Task: estimate the WC result for the Sc-Zn-Ga compound Sc3Zn2Ga (space group P4/mmm).
Answer: density of states within about 0.4 eV of the Fermi level 0.732 states/eV per atom

Q: What does HISS give for neutral hydrogen at an interstitial site (H_i) in lanthanum titanium iridium silicide (La2TiIr3Si4) (space group P-4m2) (30-atom supercell)?
A: The density of states within about 0.4 eV of the Fermi level is 0.454 states/eV per atom.

Q: What does hybrid DFT (HSE06) give for cobalt nickel phosphide (CoNiP) (space group P4/nmm)?
A: The density of states within about 0.4 eV of the Fermi level is 0.111 states/eV per atom.

Q: What does vdW-DF3-opt2 give for a neutral niobium monovacancy (V_Nb) (site 1 of 4) in zirconium niobium nitride (Zr3Nb4N7) (space group Cm) (42-atom supercell)?
A: The density of states within about 0.4 eV of the Fermi level is 0.338 states/eV per atom.

Task: estimate the TASK result for the W-Al compound WAl5 (space group P6322).
Answer: density of states within about 0.4 eV of the Fermi level 0.148 states/eV per atom

Task: estimate the DFT (r2SCAN) result for an indium substitutional on vanadium (In_V) in L12 VPd3 (1 in every 8 substituted) (remark: doubtful).
Answer: density of states within about 0.4 eV of the Fermi level 0.836 states/eV per atom and net spin moment of the cell 9.927 μB

Task: estimate the r2SCAN+SOC result for rhodium platinum telluride (Rh3PtTe8) (space group C2/m).
Answer: density of states within about 0.4 eV of the Fermi level 0.406 states/eV per atom

Task: estimate the rMS-RPBEl result for a molybdenum substitutional on hafnium (Mo_Hf) in hafnium sulfide (Hf2S) (space group P63/mmc) (1 in every 16 substituted).
Answer: density of states within about 0.4 eV of the Fermi level 0.543 states/eV per atom